First-principles data

HI3 (P21/m) (at 1.5 GPa) was studied in r²SCAN+D3(BJ), where its calculated band gap equals 0.55 eV. B2Ge2H12N2 (P21/c) (at 1 GPa) was studied in HSE06, where its calculated band gap equals 4.72 eV. Ag2S3 (R-3m) (at 5 GPa) was studied in r²SCAN+D3(BJ), where its calculated band gap equals 0.00 eV. AgF6S16Sb (C2/c) (at 2 GPa) was studied in DD-r²SCANH, where its calculated band gap equals 4.07 eV. Cu8Ge (I4/mmm) (+1% biaxial strain in the (001) plane) was studied in MS1, where its calculated band gap equals 0.00 eV. Ga7AlTeSe7 (P3m1) was studied in HSE06+D3, where its calculated band gap equals 1.55 eV. Al2PAs (R3m) (-1.6% biaxial strain in the (10-10) plane) was studied in DSH, where its calculated band gap equals 2.05 eV. Within HSE06, Ti2V2C3N (R-3m) is found to have a calculated band gap of 0.00 eV. TaNb3Mo3Al (R3) was studied in r2SCAN, where its calculated band gap equals 0.00 eV. AgF6InLi2 (R3) (on the lattice of NaLi2InF6) was studied in HSE06, where its calculated band gap equals 4.02 eV. Within B1WC, Cl12ReTe2 (P-1) (+2.4% uniaxial strain along [001]) is found to have a calculated band gap of 2.08 eV. HgSe2Sn (P3m1) was studied in mBEEF, where its calculated band gap equals 0.00 eV. Within HSE06, La4AsP2Se (P2/m) is found to have a calculated band gap of 0.00 eV. Ba2MnNiAs2N (P1) (spins parallel) was studied in HISS, where its calculated band gap equals 0.00 eV. Within BEEF-vdW, Ir6TaW (P-6m2) (-2% biaxial strain in the (0001) plane) is found to have a calculated band gap of 0.00 eV. Within ωB97X, BaCd2Cs2S4 (C2/m) is found to have a calculated band gap of 7.31 eV. AuLa4PdSn8 (Cm) was studied in HSE06, where its calculated band gap equals 0.00 eV. Within PBEsol, C2MgN4Sn (R-3m) is found to have a calculated band gap of 1.92 eV. Within r2SCAN, Ge2HfTaZr2 (P4mm) is found to have a calculated band gap of 0.00 eV. Within PBEsol, Cu2NiTi (F-43m) is found to have a calculated band gap of 0.00 eV. Within TM, HfO6PbSn2 (R3) is found to have a calculated band gap of 1.05 eV. Within rVV10, C8H5ClP4 (P-1) is found to have a calculated band gap of 1.64 eV. Within LDA, GeIO6Sc (P312) (remark: doubtful: the cell's symmetry or starting geometry may have kept it from a lower structure) is found to have a calculated band gap of 1.15 eV. C5FeO5 (C2/c) (+1% biaxial strain in the (001) plane) was studied in vdW-DF-cx, where its calculated band gap equals 3.65 eV. Mg4S10SeTe (P-1) (at 2 GPa) was studied in SCAN, where its calculated band gap equals 0.00 eV. In2MgSe2Te2 (C2) (-2.4% biaxial strain in the (001) plane) was studied in GW (G₀W₀@HSE06), where its calculated band gap equals 2.24 eV. La8As4Sb3P (I4/mmm) (+4.5% uniaxial strain along [001]) was studied in PBEsol, where its calculated band gap equals 0.00 eV. V4ZnC2As (P-6m2) (-1.5% uniaxial strain along [11-20]) was studied in PBEsol+DMFT, where its calculated band gap equals 0.00 eV. Within PBEsol, FeNi2Ga (P4/mmm) is found to have a calculated band gap of 0.00 eV. Within HSE06, InGa3PAs3 (Pmm2) is found to have a calculated band gap of 1.20 eV. Within HSE06, Cs2KGaF6 (Fm-3m) is found to have a calculated band gap of 8.67 eV. Within mTASK, C46H26Br6N8O12 (P-1) is found to have a calculated band gap of 1.83 eV.